DFT results

compound & space group & case & theory & remark & ionisation energy [eV] \\
\hline
BaYAgO$_3$ (1 0 $\bar{1}$) & #11 & O termination above YO, from the bulk band edges & HSE & - & 4.70 \\
C$_{20}$H$_{26}$CoF$_8$N$_4$O$_{10}$ (1 1 0) & #2 & H (out of C$_2$OH) termination above C (out of C$_2$OH), 2 H (out of FH$_2$), HN (out of H$_2$N), CH (out of COH), C, OH (out of OFH), CN, half a layer of H and CF, from the bulk band edges & r²SCAN+rVV10 & - & 3.97 \\
Ge$_8$Se$_7$S ($\bar{1}$ 1 2) & #2 & Se$_3$S termination above 4 Se, from the bulk band edges & r²SCAN+rVV10 & - & 5.32 \\
titanium dibromide (10$\bar{1}$3) & #164 & Br termination above Br, Ti and Br, from the bulk band edges & r²SCAN+U+rVV10 & - & 5.68 \\
MgCdSe$_2$ (1 0 0) & #115 & MgSe termination above CdSe, from the bulk band edges & r²SCAN+rVV10 & - & 6.12 \\
marcasite-type FeP2 & Pnnm & (101) surface, ending in P over Fe, from the bulk band edges & r²SCAN & - & 5.18 \\
monoclinic fergusonite-type holmium niobate (1 1 0) & - & HoO termination above O, from the bulk band edges & r²SCAN & 4f levels left out & 5.75 \\
HfTi$_2$Pt$_4$Sb$_4$ (0 0 1) & #121 & half a layer of Pt termination above Sb, from the bulk band edges & HSE & - & 4.82 \\